DFT-r2SCAN predicts that the SrSnP(100) surface (P4/nmm, tetragonal) (4.3 Å thick film) has a work function φ of 3.42 eV.

r²SCAN+D3(BJ) predicts that Al3P2As (P3m1, trigonal) has a hole eff. mass (directional harmonic avg.) of 0.335 m_0.